Simulation summary

We ran mTASK on layered hexagonal MoMgN2 and found that its strong optical absorption onset E_onset at 10 μm⁻¹ is 2.402 eV, its reflectivity R(λ = 589 nm) is 34.26 %, its refractive index at 589 nm is 3.821, its k (589 nm) is 0.082, its refractive index at 193 nm is 2.964 and its k (193 nm) is 1.738.
When Nb5Si3 (space group No. 140) (under 8 GPa) is calculated with vdW-DF2, the density of states N(E) averaged over approximately E_F ± 0.4 eV is 0.422 states/eV per atom.
When Ti2ZrGeO8 (space group No. 8) (under 5 GPa) is calculated with DFT-PBEsol, the conduction-band effective mass is 1.05 m_e.
We ran DFT (LDA) on MgCu6Ge (space group No. 38) (remark: doubtful: it includes the strain energy of another functional's geometry) and found that its total energy with respect to the P4/mmm-ordered phase is 2.945 meV per atom.
We ran r²SCAN+rVV10 on SbSiSe (space group No. 129) and found that its density of states N(E) averaged over approximately E_F ± 0.2 eV is 0.560 states/eV per atom.
We ran vdW-DF-C09 on MoWO6 (space group No. 160) (-0.5% (0001) biaxial strain) and found that its computed band-gap energy is 1.95 eV.
When PbLi2Dy (space group No. 225) is calculated with DFT-PBEsol, the mean magnitude of the group velocity on the Fermi surface is 0.758 10⁵ m/s, the electron spin polarization in an energy window around E_F is -83.65 % and the maximum site-projected spin moment is 4.510 μ_B.
We ran DFT-PBEsol on TaP (space group I41md) (+1.5% biaxial strain in the (100) plane) and found that its strain energy per atom is 6.773 meV per atom and its half-trace of the in-plane stress tensor (compression negative) is 4.800 GPa.
When Si13C (space group No. 44) (under 15 GPa) is calculated with GAM, the mean atomic volume is 16.2 A^3/atom.
When Mg4N2Se (space group No. 63) is calculated with PET-OMat-S (machine-learned potential) (remark: without LO-TO splitting), the top zone-centre optical mode is 591 cm-1.
We ran DFT-r2SCAN on Co2Se3 (space group No. 11) and found that its mean atomic volume is 17.3 A^3/atom.
We ran DFT-PBEsol on CoMn2Si (space group No. 139) (remark: doubtful) and found that its Voigt–Reuss–Hill shear modulus is 116.2 GPa, its Hill-averaged Young's modulus is 298.2 GPa, its C11 is 414.3 GPa, its C12 is 102.5 GPa, its C13 is 179.1 GPa and its C33 is 313.7 GPa.